DFT results

## cation–anion co-doped tetragonal Hf₀.₅Zr₀.₅O₂ (P42/nmc) with La on 3.12% of cation sites and F on 1.56% of anion sites, fully relaxed, single Zr₁₆Hf₁₅LaO₆₃F SQS
HSE results
remark: not checked against measurements; the tetragonal cell is distorted, and is tetragonal only on average
calculated band gap (counting any defect levels): 5.96 eV

## Ca-doped m-HfO₂ (P21/c), 3.12 cat% Ca, with 1.56% compensating O vacancies, epitaxially strained to the (001) plane of the polar phase at -1% biaxial strain, in its own lowest-energy orientation, single Hf₃₁CaO₆₃ SQS
HSE06 on r2SCAN+rVV10 geometries results
remark: not checked against measurements
calculated band gap (counting any defect levels): 5.45 eV

## monoclinic HfO₂ (P21/c) containing Mo substituents at 6.25% of cation sites, with charge neutrality kept by cation vacancies at 3.12% of cation sites, fully relaxed, single Hf₂₉Mo₂O₆₄ SQS
HSE06 on r2SCAN+rVV10 geometries results
remark: not checked against measurements
calculated band gap (counting any defect levels): 3.01 eV

## yttrium-doped wurtzite Al₀.₇₅Sc₀.₂₅N (2.08% of cation sites), fully relaxed, single Al₃₅Sc₁₂YN₄₈ SQS
HSE results
remark: this method missed its lab check
calculated band gap (counting any defect levels): 4.79 eV

## perovskite-phase BaTiO₃ with Hf occupying 6 of the Ti sites in 8 formula units, one SQS supercell relaxed to zero stress, P4mm symmetry
DD-PBE0 on r2SCAN+rVV10 geometries results
remark: not checked against measurements
calculated band gap: 4.72 eV

## wurtzite-structure GaN containing 12.5 at.% magnesium and 4.17 at.% molybdenum relative to total cations, fully relaxed, single Ga₄₀Mg₆Mo₂N₄₈ SQS
r²SCAN results
remark: the same calculation in HSE06 missed its lab check
calculated band gap (counting any defect levels): 1.17 eV

## neodymium-doped wurtzite GaN (16.7% of cation sites), fully relaxed, single Ga₄₀Nd₈N₄₈ SQS
HSE results
remark: this method missed its lab check; 4f levels left out
calculated band gap (counting any defect levels): 2.80 eV

## perovskite BaTiO3 with 2 Y for Ba and 1 Ba vacancy in 8 formula units, lowest arrangement found, stress-free, space group P4mm
DD-PBE0 on r2SCAN+rVV10 geometries results
remark: not checked against measurements; functionals give different forms of the perovskite cell
calculated band gap: 3.59 eV

## 2L H-MoTe₂ (parallel, AbA BcB), biaxial strain of +4%, stacking sequence read from the bottom up, capital letters denote anions
HSE06 on r2SCAN+rVV10 geometries results
remark: not checked against measurements
calculated band gap: 0.69 eV

## P21/c-phase ZrO₂ with 3.12% of cation sites Al, 3.12% of cation sites Y and 1.56% of O sites vacant to compensate charge, fully relaxed, single Zr₃₀AlYO₆₃ SQS
r2SCAN+rVV10 results
remark: not checked against measurements
calculated band gap (counting any defect levels): 4.14 eV

## charge-compensated Zn-doped tetragonal Hf₀.₅Zr₀.₅O₂ (P42/nmc) with Zn on 3.12% of cation sites and vacancies on 1.56% of O sites, epitaxially strained to the (001) plane of the polar phase at -2% biaxial strain, in its own lowest-energy orientation, single Zr₁₆Hf₁₅ZnO₆₃ SQS
r2SCAN+rVV10 results
remark: not checked against measurements
calculated band gap (counting any defect levels): 4.44 eV

## layered hexagonal Al₀.₆₇Sc₀.₃₃N, held flat, with Hf substituted on 6.25% of cation sites and 2.08% of cation sites left vacant for charge compensation, fully relaxed, single Al₂₈Sc₁₆Hf₃N₄₈ SQS
HSE06 on r2SCAN+rVV10 geometries results
remark: this method missed its lab check
calculated band gap (counting any defect levels): 2.62 eV

## polar orthorhombic (Pca21) HfO2 with La on 6.25% of the cation sites, Gd on 6.25% of the cation sites and compensating vacancies on 3.12% of the O sites, stress-free, one quasi-random Hf28La2Gd2O62 cell, lowest unconstrained path found for polarization reversal in 32 formula units
HSE06 on r2SCAN+rVV10 geometries results
remark: 4f levels left out
calculated band gap (at the transition state): 5.48 eV

## anatase cell of 8 TiO₂ units in which neodymium replaces 2 of the titanium atoms and 1 oxygen atom is missing, lowest-energy configuration found, zero stress, space group P1
DFT-LDA results
remark: not checked against measurements; the anatase cell is probably only metastable; the anatase cell is partly reconstructed; 4f levels left out
calculated band gap: 2.63 eV

## polar orthorhombic (Pca21) ZrO₂ with Al on 6.25% of the cation sites and compensating vacancies on 1.56% of the O sites, (001) film, +2% biaxial strain, one Zr₃₀Al₂O₆₃ SQS, lowest-barrier unconstrained switching path found, 32 f.u.
HSE06 on r2SCAN+rVV10 geometries results
remark: the polar phase is strongly distorted
calculated band gap (at the transition state): 5.21 eV

## wurtzite AlN with Cr on 50% of the cation sites, stress-free, one quasi-random Al24Cr24N48 cell
DFT-LDA results
remark: the same calculation in HSE06 missed its lab check; a structure wasn't relaxed in its final electronic state; an electronic state is unsure; a structure has almost no gap, so the k-mesh may be too coarse
calculated band gap (counting any defect levels): 0.00 eV

## polar orthorhombic (Pca21) HfO₂ with Al on 6.25% of the cation sites and compensating vacancies on 1.56% of the O sites, epitaxially strained to the (111) plane of the polar phase at +3% biaxial strain, in its own lowest-energy orientation, single Hf₃₀Al₂O₆₃ SQS
r²SCAN results
remark: not checked against measurements; the best-oriented polar phase is strongly distorted
calculated band gap (counting any defect levels): 4.33 eV

## Y,Ti-codoped polar orthorhombic (Pca2_1) ZrO₂ with Y on 6.25% and Ti on 3.12% of the cation sites and compensating vacancies on 1.56% of the O sites, zero stress, single Zr₂₉Y₂TiO₆₃ SQS cell, homogeneous polarization switching with polar and spacer layers interchanged
HSE06 on r2SCAN+rVV10 geometries results
calculated band gap (at the transition state): 4.45 eV

## (110) 180° domain wall in tetragonal PbTiO₃, with a and b clamped to SrTiO3
r2SCAN+rVV10 results
remark: not checked against measurements
calculated band gap (of a single domain, on the supercell's k-mesh): 2.03 eV
calculated band gap (with the walls, on the supercell's k-mesh): 2.06 eV
valence band edge relative to a single domain's: -0.04 eV
conduction band edge relative to a single domain's: -0.01 eV

## monoclinic (P21/c) ZrO₂ with Gd on 12.5% of cation sites and F on 6.25% of anion sites, fully relaxed, single Zr₂₈Gd₄O₆₀F₄ SQS
r2SCAN+rVV10 results
remark: not checked against measurements; 4f levels left out
calculated band gap (counting any defect levels): 4.27 eV

## wurtzite-structure ZnO containing 16.7 at.% sodium and 16.7 at.% aluminum relative to total cations, 0 GPa, one Zn₃₂Na₈Al₈O₄₈ quasirandom supercell, spatially uniform +P to −P switching through P6_3/mmc
HSE06 on r2SCAN+rVV10 geometries results
calculated band gap (at the transition state): 2.65 eV

## rutile-phase TiO₂ containing 1 Mg and 1 W in place of Ti atoms per 8 formula units, lowest-energy configuration found, zero stress, space group P1
HSE06 on r2SCAN+rVV10 geometries results
remark: not checked against measurements
calculated band gap: 3.44 eV

## RP Sr₂TiO₄, (001) epitaxial film at a biaxial misfit strain of +2%, I4/mmm phase
HSE06 on r2SCAN+rVV10 geometries results
remark: not checked against measurements
calculated band gap: 3.44 eV

## rutile-phase TiO₂ containing 1 Al and 1 Ta in place of Ti atoms per 8 formula units, lowest-energy config. found, fully strained (101) epi film on MoO₂, SG P1
DD-PBE0 on r2SCAN+rVV10 geometries results
remark: not checked against measurements; for one orientation of the dopants
calculated band gap: 3.63 eV

## monoclinic (P21/c) ZrO2 with Ba on 3.12% of the cation sites and compensating vacancies on 1.56% of the O sites, clamped to the polar phase's (111) plane at +1% biaxial strain, in its own lowest orientation, one quasi-random Zr31BaO63 cell
HSE06 on r2SCAN+rVV10 geometries results
remark: not checked against measurements
calculated band gap (counting any defect levels): 5.31 eV

## ferroelectric orthorhombic (Pca2_1) HfO₂ with 1.56% uncompensated oxygen vacancies (per O site), (111) film at 0% biaxial strain, Hf32O63 cell, lowest unconstrained path found for polarization reversal in 32 formula units
HSE06 on r2SCAN+rVV10 geometries results
calculated band gap (at the transition state): 2.80 eV

## polar orthorhombic (Pca21) HfO₂ with Cd on 9.38% of the cation sites and compensating vacancies on 4.69% of the O sites, fully relaxed, single Hf₂₉Cd₃O₆₁ SQS
HSE06 on r2SCAN+rVV10 geometries results
remark: not checked against measurements
calculated band gap (counting any defect levels): 4.45 eV

## stack of MoSe2, MoSe2 and WSe2 (bottom to top) in AbA BcB AbA stacking, atomic planes listed from the bottom, A/B/C for anions, layers strained to share one in-plane unit cell
HSE06 on r2SCAN+rVV10 geometries results
remark: not checked against measurements
calculated band gap: 1.61 eV

## ZnO in the B4 (wurtzite) structure, (0001) epitaxial film, in-plane biaxial strain +2%
GGA-PBEsol results
remark: the same calculation in HSE06 missed its lab check
calculated band gap: 0.74 eV

## polar o-phase HfO₂ (Pca2_1) doped with La on 6.25% of cation sites, with 1.56% of the O sites vacant for charge compensation and a further 3.12% vacant uncompensated, fully relaxed, single Hf₃₀La₂O₆₁ SQS
r²SCAN results
remark: not checked against measurements
calculated band gap (counting any defect levels): 0.70 eV

## antipolar Pbca Hf₀.₅Zr₀.₅O₂ co-doped with 6.25% Nb on the cation sublattice and 3.12% N on the anion sublattice, fully relaxed, single Hf₁₅Zr₁₅Nb₂O₆₂N₂ SQS
DFT-LDA results
remark: not checked against measurements
calculated band gap (counting any defect levels): 3.09 eV

## B1-phase Al₀.₇₅Sc₀.₂₅N with Ge occupying 6.25% of the cation sites and 2.08% of the cation sites vacant for charge compensation, fully relaxed, single Al₃₂Sc₁₂Ge₃N₄₈ SQS
HSE06 on r2SCAN+rVV10 geometries results
remark: this method missed its lab check
calculated band gap (counting any defect levels): 3.01 eV